Computed values

Ga₃FeBa (Pm3̄m) by r²SCAN → incompressibility 62 GPa
Ce₂N₂Se (P3̄m1) by r²SCAN → incompressibility 113 GPa
MgBaAsH (P3m1) by r²SCAN → incompressibility 41 GPa
Sc8RhZn2 (C2/m) by r²SCAN → incompressibility 73 GPa
Ru2ZnSi (Cmcm) by r²SCAN → incompressibility 210 GPa
HfSc₂MnS₆ (R3) by r²SCAN → incompressibility 84 GPa
LiCsBr₂ (P4/nmm) by r2SCAN+rVV10 → incompressibility 18 GPa
Sr3Te4O11 (P-1) by r²SCAN → incompressibility 40 GPa